Computed values

DFT-r2SCAN run on amorphous multicomponent oxide with In, Ga and Zn cations in a mole ratio of 2:3:1, 12 non-hydroxyl O atoms (those within 4 Å of the defect) at interstitial H (charge +1; as a hydroxyl; nearest metals Ga at 2.3 Å, In at 2.6 Å, In at 2.7 Å, In at 2.9 Å and In at 2.9 Å) (remark: not checked against measurements; a learned potential made the glass; without the cell's charged background, about 0.2 eV higher per unit of positive charge) finished: mean O 1s ΔBE (initial state, same atoms, defective minus defect-free) = 0.09 eV
LAK on r²SCAN geometries run on amorphous In2O3, O atom (bonded to 4 In; 3.38 Å from the defect) at an O vacancy (charge +2; the missing O was bonded to 4 In; nearest metals In at 2.1 Å, In at 2.3 Å, In at 2.6 Å, In at 2.7 Å and In at 3.3 Å) (remark: such values missed their lab check; a learned potential made the glass; the sign means little, as η is near 1) finished: C_Q(¹⁷O) = 1.16 MHz
DFT-HSE06 run on wurtzite AlN [P63mc], K on Al's site, with the pure elements as reservoirs (remark: not checked against measurements) finished: defect formation energy at the valence band maximum (q = -2) = 13.67 eV
r²SCAN molecular dynamics run on monoclinic HfO2(-111), initially bare, with O replaced by 2 F at 0.8 per nm², recoil ejection of F from the surface, kick along the outward normal to the F atom, which has 3 F-Hf bonds to the surface and is outermost, 1.31 nm² cell at 0 K, one trajectory after a recoil of 7.889 eV finished: restoring force on F at 6.15 fs = 2.77 eV/Å, restoring force on F at 12.93 fs = 2.61 eV/Å, restoring force on F at 19.24 fs = 1.96 eV/Å, restoring force on F at 27.68 fs = 1.36 eV/Å, restoring force on F at 37.01 fs = 0.93 eV/Å, restoring force on F at 45.41 fs = 0.65 eV/Å
r²SCAN ΔSCF run on HfZrO4 [Pc], F on O's site next to La on Zr's site, polar orthorhombic phase, Hf and Zr in alternate (001) planes, charge 0, on the O site with 2 Zr at 2.04 to 2.16 Å and 1 Hf at 2.13 Å, atom: Hf with 6 O at 2.04 to 2.29 Å and 1 F at 2.11 Å, 2.1 Å from the defect (remark: such values missed their lab check, which had only other elements; the frozen core may make Hf's shifts 10 to 20% too large) finished: ΔBE(Hf 4f) vs. defect-free bulk = 0.15 eV, initial-state contribution to the Hf 4f core-level shift relative to the perfect crystal = 0.12 eV, screening contribution to the Hf 4f binding-energy shift with respect to the pristine crystal = 0.03 eV
rev-vdW-DF2 on r²SCAN+rVV10 geometries run on ZrO2 (amorphous), reaction Zr-O + H2S → Zr-SH + H-O of one molecule with one Zr-O bond, at one 1.96 Å bond picked for a low product, with the attacked Zr bonded to 6 O, and the leaving O to 2 Zr at an angle of 146° to the bond (remark: not checked against measurements; a learned potential made the glass; other bonds change too; the search is unsure in glasses with a metal) finished: E(pre-reaction complex) − E(empty glass) − E(free molecule) = 0.89 eV
DFT-r2SCAN run on a-InZnO (In:Zn = 1:5), O atom (bonded to 2 In and 2 Zn; 3.24 Å from the defect) at an O vacancy with one H 2.6 Å away (charge +1; as H on metal; the missing O was bonded to 1 In and 3 Zn; the metals nearest to the vacant site are Zn at 2.4 Å, Zn at 2.6 Å, Zn at 2.7 Å, In at 2.9 Å and Zn at 3.1 Å) (remark: such values missed their lab check; a learned potential made the glass; includes a lasting rearrangement of the glass) finished: C_Q(¹⁷O) = 3.32 MHz, electric field gradient asymmetry parameter = 0.54
r²SCAN+rVV10 with PBEsol's Born charges and ε∞ run on perovskite CaTiO3:Na,Ta (2 Na_Ca + 2 Ta_Ti per 8 f.u.), one quasi-random cell, stress-free, space group P1, pseudocubic axes a ≤ b ≤ c, single domain at 0 K and fixed strain (remark: this method missed its lab check; the perovskite cell's tilts and polarity may come from its cation order; the cell is polar, so this may be a frozen ferroelectric's response; its force constants are noisier than usual; r2SCAN+rVV10 overestimates undoped CaTiO3's permittivity) finished: average static dielectric constant = 168, a-axis static dielectric constant = 171, zero-frequency dielectric constant for E ∥ b = 271, static dielectric constant along c = 60.8
r²SCAN-D4/SMD//B3LYP-D4 run on H3O⁺-assisted hydrolysis of Ti(OH)3–OTi(OH)3 (a cluster mimicking TiO2) at the Ti–O bond in water, 3 further explicit waters, etchant at 1 mol/L, hydrolysis (remark: this method missed its lab check; includes the metal's uptake of water; the metal may hold too few waters; forms with a further bridge, which can be much lower, were left out) finished: reactant-complex free energy at 25 °C, referenced to the free reactants = -14.6 kJ/mol, ΔG_TS relative to the free reactants for Ti–O bond scission at 25 °C = 34.9 kJ/mol, free energy of the product complex with respect to the isolated reactants at 25 °C = 8.6 kJ/mol
HSE06-D3(BJ)//r²SCAN+rVV10 with a ωB97M-V cluster correction run on β-phase Si3N4 (0001) surface functionalized with NH2 at 6.0 groups/nm² and NH at 6.0 groups/nm², etch step (*N)SnF3 + HF(g) → *NH + SnF4(g) (HF breaking the last Sn-N back bond; once the site has reacted with 2 HF; Sn in place of the reacting Si atom; the site also has a dative bond to *NH; the site also has a dative bond to *NH2), 1.50 nm² cell (remark: r2SCAN+rVV10 missed its lab check on barriers) finished: barrier height ΔE‡ above the adsorbed pre-reaction complex = 1.46 eV
harmonic transition-state theory on optB88-vdW//rev-vdW-DF2 run on reaction Pt(MeCp)* → Pt(cyclo[C(CH2)CHCHCHCH])* + H* on Pt(111) (remark: the same calculation in rev-vdW-DF2 missed its lab check on barriers; the barrier may be too low, as DFT didn't follow the whole path) finished: base-10 logarithm of the forward reaction rate constant in s⁻¹ at 200 °C = 5.4, base-10 logarithm of the forward reaction rate constant in s⁻¹ at 300 °C = 6.6, base-10 logarithm of the forward reaction rate constant in s⁻¹ at 400 °C = 7.5
HSE06 ΔSCF on r²SCAN+rVV10 geometries run on amorphous InGaZnO4 surface with OH at an areal density of 6.9 nm⁻², Pt atom (bonded to 4 C, and to 2 O of the surface) of intact adsorbed Pt(MeCp)Me3, coverage 0.86 per nm² (remark: its lab check passed, but had no case like this; one small patch, and a learned potential made the glass; the surface is metastable, as it has a lower form; partly dissociated, with a bond stretched by over 18%; its calibration, in a metal, may not carry over; a bond of the surface opens; less sure for a transition metal in a compound) finished: Pt 4f7/2 core ionization energy (relative to the vacuum level of the surface with no adsorbate, calibrated using one experimental peak) = 78.39 eV